Simulation summary

compound & case & method & remark & electronic energy of the reactant complex relative to the separated reactants [kJ/mol] & electronic energy of the first transition state relative to the separated reactants (Si-F forms) [kJ/mol] & electronic energy of the intermediate relative to the separated reactants (adduct) [kJ/mol] & electronic energy of the second transition state relative to the separated reactants (Si-C breaks and H transfer) [kJ/mol] & electronic energy of the product complex relative to the separated reactants [kJ/mol] \\
\hline
rupture of the silicon–carbon bond of the low-k organosilicate model compound Si(CH$_3$)(OH)$_2$-CH$_3$ by the F⁻ anion in an aqueous medium & explicit solvation by 3 further H2O, 1 mol dm⁻³ etchant, by an associative mechanism & ωB97M-V/SMD//B3LYP-D4 & this method missed its lab check & -49.0 & -0.2 & -8.9 & 106.8 & -120.0 \\